Computed values

ωB97X-D3(BJ) run on reactant-complex minimum on the gas-phase potential energy surface for the oxidative addition RhCl(PF3) + H2S → RhH(SH)Cl(PF3), S = 1 finished: entropy relative to the separated reactants at 298 K and 1 bar = -122.4 J/(mol K), Hirshfeld group charge Q of the atoms originating from the first reactant = -0.20 e, α minus β electron population on the first reactant's atoms = 1.88
ωB97X-D3(BJ) run on reactant complex of the gas-phase protolysis Ru(acac)2(CO)2 + CH3CH(CH3)OH → Ru(CH3CH(CH3)O)(acac)(CO)2 + Hacac, singlet; Hacac: acetylacetone (enol), acac: acetylacetonate finished: entropy relative to the separated reactants at 298 K and 1 bar = -177.6 J/(mol K), Hirshfeld group charge Q of the atoms originating from the first reactant = 0.05 e
ωB97X-D3(BJ) run on intermediate along the protonolysis pathway Pt(OH)F5(g) + H2O(g) → Pt(OH)2F4(g) + HF(g), triplet, whose only reacting bonds are the old Pt-F and the new H-F finished: entropy relative to the separated reactants at 298 K and 1 bar = -112.9 J/(mol K), Hirshfeld group charge Q of the atoms originating from the first reactant = -0.18 e, α minus β electron population on the first reactant's atoms = 1.00
ωB97X-D3(BJ) run on reactant-complex minimum on the gas-phase potential energy surface for the oxidative addition Ru(PF3)4 + CH4 → RuH(CH3)(PF3)4, 2S+1 = 1 finished: entropy relative to the separated reactants at 298 K and 1 bar = -129.9 J/(mol K), Hirshfeld group charge Q of the atoms originating from the first reactant = -0.06 e